{"compound": "CrRh₄", "space_group": "I4/mmm", "method": "r²SCAN", "wavelength at the reflectance minimum [nm]": 440, "reflectance at the dip [%]": 70}
{"compound": "K3U2TiS6", "space_group": "C2/m", "method": "r²SCAN", "net magnetization [T]": 0.27, "spin polarisation at the Fermi level [%]": 100}